Computed values

With PET-OMat-S (machine-learned potential), we obtain for TaZrCN in Pmm2, orthorhombic a bulk modulus of 257 GPa.
With DFT-r2SCAN, we obtain for Rb2PbCd2Se4 in C2/m (remark: without LO-TO splitting) a top optical phonon of 200 cm⁻¹.